Simulation summary

r2SCAN run on amorphous gallium zinc oxide with an atomic Ga:Zn ratio of 5:1, O atom (bonded to 3 Ga; 3.39 Å from the defect) at an O vacancy holding two H (charge 0; as two H on metals; the missing O was bonded to 3 Ga; nearest metals Ga at 1.9 Å, Ga at 2.1 Å, Ga at 2.6 Å, Ga at 3.0 Å and Ga at 3.4 Å) (remark: such values missed their lab check; a learned potential made the glass) finished: ¹⁷O quadrupolar coupling constant C_Q = 2.30 MHz, EFG asymmetry parameter η = 0.53
LAK on r²SCAN geometries run on amorphous gallium zinc oxide with an atomic Ga:Zn ratio of 1:1, O atom (bonded to 1 Ga and 3 Zn; to 4 Zn without the defect; 3.56 Å from the defect) at an O vacancy (charge +2; the missing O was bonded to 1 Ga and 2 Zn; nearest metals Zn at 1.9 Å, Ga at 2.4 Å, Zn at 2.4 Å, Ga at 2.7 Å and Zn at 2.8 Å) (remark: such values missed their lab check; a learned potential made the glass) finished: ¹⁷O quadrupolar coupling constant C_Q = 3.26 MHz
HSE06 on r²SCAN geometries run on amorphous In-Ga-Zn oxide (In:Ga:Zn = 3:2:1), O atom (bonded to 2 In and 1 Ga at 1.91 to 2.09 Å), defect-free, quenched sample 6 (remark: such values missed their lab check; a learned potential made the glass) finished: ¹⁷O quadrupolar coupling constant C_Q = 5.98 MHz
r2SCAN run on amorphous In-Ga-Zn oxide (In:Ga:Zn = 1:4:1), O atom (bonded to 1 In and 2 Ga; 2.78 Å from the defect) at an O vacancy with one H 3.1 Å away (charge -1; as H on metal; the missing O was bonded to 3 Ga; the metals nearest to the vacant site are Ga at 1.6 Å, Ga at 2.3 Å, Ga at 2.6 Å, Ga at 3.0 Å and Zn at 3.2 Å) (remark: such values missed their lab check; a learned potential made the glass; it may ionize in a larger cell; metals trap two of the electrons, and in HSE06 such forms are almost never as stable as charge +1; includes a lasting rearrangement of the glass) finished: ¹⁷O quadrupolar coupling constant C_Q = 5.55 MHz, EFG asymmetry parameter η = 0.21
LAK on r²SCAN geometries run on amorphous In-Ga oxide (In:Ga = 1:5), O atom (bonded to 1 In and 2 Ga; 3.26 Å from the defect) at an O vacancy holding two H (charge +2; as one H on metal and a hydroxyl; the missing O was bonded to 1 In and 2 Ga; nearest metals Ga at 1.8 Å, Ga at 1.9 Å, In at 2.5 Å, Ga at 3.2 Å and Ga at 3.6 Å) (remark: such values missed their lab check; a learned potential made the glass; the sign means little, as η is near 1) finished: ¹⁷O quadrupolar coupling constant C_Q = 3.87 MHz
LAK on r²SCAN geometries run on amorphous In-Zn oxide (In:Zn = 2:1), O atom (bonded to 2 In and 1 Zn; 3.50 Å from the defect) at an O vacancy holding one H (charge -1; as H on metal; the missing O was bonded to 3 In; nearest metals In at 1.8 Å, In at 2.1 Å, In at 2.7 Å, In at 3.5 Å and In at 3.6 Å) (remark: such values missed their lab check; a learned potential made the glass; it may ionize in a larger cell; metals trap two of the electrons, and in HSE06 such forms are almost never as stable as charge +1) finished: ¹⁷O quadrupolar coupling constant C_Q = 4.65 MHz
r2SCAN run on amorphous In-Ga oxide (In:Ga = 2:1), O atom (bonded to 2 In and 1 Ga; 3.23 Å from the defect) at interstitial H (charge +1; as a hydroxyl; nearest metals In at 2.5 Å, In at 2.5 Å, In at 2.8 Å, In at 3.0 Å and In at 3.1 Å) (remark: such values missed their lab check; a learned potential made the glass) finished: ¹⁷O quadrupolar coupling constant C_Q = 3.76 MHz, EFG asymmetry parameter η = 0.66
HSE06 on r²SCAN geometries run on amorphous gallium zinc oxide with an atomic Ga:Zn ratio of 2:1, O atom (bonded to 4 Zn at 1.89 to 2.07 Å), pristine structure from quench run 7 (remark: such values missed their lab check; a learned potential made the glass) finished: ¹⁷O quadrupolar coupling constant C_Q = -3.65 MHz
LAK on r²SCAN geometries run on amorphous oxide with a metal composition of In:Ga:Zn = 2:1:3, O atom (bonded to 2 In and 2 Zn; 3.29 Å from the defect) at an O vacancy (charge 0; the missing O was bonded to 2 In and 2 Zn; nearest metals In at 1.6 Å, Zn at 1.8 Å, In at 2.3 Å, Zn at 2.5 Å and Zn at 3.4 Å) (remark: such values missed their lab check; a learned potential made the glass) finished: ¹⁷O quadrupolar coupling constant C_Q = 2.57 MHz
r2SCAN run on amorphous gallium zinc oxide with an atomic Ga:Zn ratio of 1:5, O atom (bonded to 1 Ga and 2 Zn at 1.85 to 2.05 Å), pristine structure from quench run 4 (remark: such values missed their lab check; a learned potential made the glass) finished: ¹⁷O quadrupolar coupling constant C_Q = 4.12 MHz, EFG asymmetry parameter η = 0.56
HSE06 on r²SCAN geometries run on amorphous indium zinc oxide with an atomic In:Zn ratio of 1:5, O atom (bonded to 1 In and 3 Zn; 2.69 Å from the defect) at an O vacancy (charge 0; the missing O was bonded to 1 In and 3 Zn; nearest metals Zn at 1.6 Å, Zn at 2.1 Å, Zn at 2.3 Å, In at 2.6 Å and Zn at 3.3 Å) (remark: such values missed their lab check; a learned potential made the glass) finished: ¹⁷O quadrupolar coupling constant C_Q = 3.34 MHz
r2SCAN run on amorphous In-Zn oxide (In:Zn = 1:2), O atom (bonded to 1 In and 3 Zn; 3.47 Å from the defect) at interstitial H (charge -1; as H on metal; nearest metals Zn at 1.6 Å, In at 2.2 Å, Zn at 2.4 Å, Zn at 3.1 Å and In at 3.3 Å) (remark: such values missed their lab check; a learned potential made the glass; usually not the lowest form at this charge) finished: ¹⁷O quadrupolar coupling constant C_Q = 2.35 MHz, EFG asymmetry parameter η = 0.55
HSE06 on r²SCAN geometries run on amorphous oxide with a metal composition of In:Ga:Zn = 2:3:1, O atom (bonded to 3 Ga; to 3 Ga and 1 Zn without the defect; 2.23 Å from the defect) at an O vacancy (charge 0; the missing O was bonded to 3 In and 1 Ga; nearest metals In at 1.7 Å, In at 2.3 Å, Ga at 2.5 Å, Ga at 2.8 Å and In at 2.8 Å) (remark: such values missed their lab check; a learned potential made the glass; the sign means little, as η is near 1) finished: ¹⁷O quadrupolar coupling constant C_Q = 5.31 MHz
LAK on r²SCAN geometries run on amorphous indium gallium oxide with an atomic In:Ga ratio of 1:1, O atom (bonded to 1 In and 2 Ga; 3.97 Å from the defect) at interstitial H (charge -1; as H on metal; nearest metals In at 1.8 Å, In at 2.2 Å, In at 2.5 Å, Ga at 3.0 Å and Ga at 3.2 Å) (remark: such values missed their lab check; a learned potential made the glass; usually not the lowest form at this charge) finished: ¹⁷O quadrupolar coupling constant C_Q = 3.89 MHz
r2SCAN run on amorphous InGaZnO4, O atom (bonded to 1 In, 1 Ga and 1 Zn; 3.53 Å from the defect) at an O vacancy holding one H (charge -1; as H on metal; the missing O was bonded to 1 In, 2 Ga and 1 Zn; nearest metals Ga at 1.5 Å, Zn at 1.7 Å, In at 2.4 Å, Ga at 2.5 Å and Ga at 2.9 Å) (remark: such values missed their lab check; a learned potential made the glass; it may ionize in a larger cell; metals trap two of the electrons, and in HSE06 such forms are almost never as stable as charge +1) finished: ¹⁷O quadrupolar coupling constant C_Q = 5.56 MHz, EFG asymmetry parameter η = 0.25
r2SCAN run on amorphous oxide with a metal composition of In:Ga:Zn = 2:1:2, O atom (bonded to 1 In, 2 Ga and 1 Zn; 2.92 Å from the defect) at an O vacancy holding one H (charge +1; as H on metal; the missing O was bonded to 1 In, 1 Ga and 1 Zn; nearest metals Ga at 1.7 Å, In at 2.3 Å, Zn at 2.4 Å, In at 3.3 Å and Zn at 3.3 Å) (remark: such values missed their lab check; a learned potential made the glass) finished: ¹⁷O quadrupolar coupling constant C_Q = 1.32 MHz, EFG asymmetry parameter η = 0.65
HSE06 on r²SCAN geometries run on amorphous In-Ga-Zn oxide (In:Ga:Zn = 1:2:1), O atom (bonded to 1 In, 1 Ga and 1 Zn; 3.92 Å from the defect) at interstitial H (charge +1; as a hydroxyl; nearest metals Ga at 2.4 Å, Ga at 2.8 Å, Ga at 2.8 Å, Zn at 2.8 Å and Ga at 2.9 Å) (remark: such values missed their lab check; a learned potential made the glass; includes a lasting rearrangement of the glass) finished: ¹⁷O quadrupolar coupling constant C_Q = 4.82 MHz